karrooite (MgO₅Ti₂), +1% (001) biaxial strain
functional: GFN1-xTB (tight binding)
energy relative to the unstrained structure: 1.658 meV atom⁻¹
mean in-plane stress σ∥ (positive = tensile): 2.630 GPa

lead hafnium titanium oxide Pb₂HfTiO₆ in Pmm2
functional: PBE0
calculated minimum vertical band gap: 4.343 eV

CO₂ in P3₁21
functional: PBEsol+D3
energy difference ΔE with respect to the P41212 phase: 78.61 meV atom⁻¹

H₂O₆TiW in R3
functional: PBE
calculated band gap Eg: 1.9 eV

ordered Mg₀.₇₅Zn₀.₂₅O in P4̄3m, -1.5% (001) biaxial strain
functional: PBE
crystallographic density Dx: 3.466 g cm⁻³
⟨dNN⟩: 1.986 angstrom
shortest bond length from O to its first coordination sphere: 1.982 angstrom
longest O–neighbour distance in the first coordination sphere: 2.013 angstrom
(001) out-of-plane strain: 2.054 %

gallium scandium oxide GaScO₃ in I4/mcm
functional: PBE
atomic volume: 12 Å^3/atom

ordered Sc₀.₇₅Al₀.₂₅N in C2/m, shear strain of +4.5% between the [100] and [010] directions
functional: r2SCANh
calculated band gap Eg: 1.3 eV

magnesium mercury zinc telluride MgHg₂ZnTe₄ in Pmm2
functional: PBEsol
formation energy: -0.3 eV atom⁻¹